Simulation summary

Q: What does PBEsol on HSE06 geometries give for an iron interstitial defect adjacent to a substitutional germanium dopant in diamond cubic Si (charge +1, spin 3/2, about Cs symmetry, nucleus: Fe with 9 Si at 2.41 to 2.79 Å and 1 Ge at 2.83 Å, part of the defect and with the most spin) (remark: transition-metal guests' couplings missed their lab check; the orbital term is left out, and may be large)?
A: The isotropic ⁵⁷Fe hyperfine coupling a is -10.9 MHz and the axial ⁵⁷Fe hyperfine coupling b (A∥ = a + 2b) is 0.70 MHz.